Compound & Space group & Functional & Remark & Volume [Å³ per atom] \\
\hline
SnZn$_{2}$Cu$_{4}$GeSe$_{8}$ & Amm2, #38 & MACE-MPA-0 (machine-learned potential) & - & 23.3 \\
CuGePS & R3m, #160 & PBEsol & - & 18.4 \\
Nb4Co2Ag & Cmmm & SOGGA11 & - & 15.7 \\
Y$_{2}$Ba$_{3}$O$_{6}$ & I4/mmm, #139 & r2SCAN & - & 18.7 \\
Ag$_{2}$LiCsBr$_{4}$ & I222, #23 & BLYP & - & 34.7 \\
CdHg6SeTe6 & Imm2 & r2SCAN & - & 34.5 \\
Ga$_{2}$Ru & Fddd, #70 & MACE-MPA-0 (machine-learned potential) & - & 14.4 \\
HgGaSbTe & R3m & r2SCAN & - & 31.9 \\
Mn$_{4}$NbTi & P$\bar{3}$m1, #164 & r2SCAN & doubtful: the cells may be in different spin or electronic states, so their differences needn't come from the stated change & 12.6 \\
LiH$_{3}$Si$_{2}$O$_{6}$ & Fdd2, #43 & PBEsol & - & 10.0 \\
Ni$_{5}$Fe & P4/mmm, #123 & PBEsol & - & 10.5 \\
Ir$_{3}$Mn & P6$_{3}$/mmc, #194 & SCAN+rVV10 & not the ground state & 13.1 \\
Na2ZrCl6 & R-3 & rVV10 & - & 25.6 \\
CdSbO$_{2}$F & P2$_{1}$/m, #11 & r2SCAN+D3(BJ) & - & 15.3 \\
Ga$_{6}$Se$_{5}$S & Cm, #8 & r2SCAN+D3(BJ) & - & 24.1 \\
TlKO$_{2}$ & R$\bar{3}$m, #166 & HSE06 & - & 15.6 \\